First-principles data

Hf₄PtS₈TeSe, 2D sheet by HSE06 hybrid DFT => calculated Eg 0.72 eV
CuIn₂PS₂(100) (space group I-4m2, No. 119), 8.0 Å thin film by GGA-PBEsol => calculated Eg 0.33 eV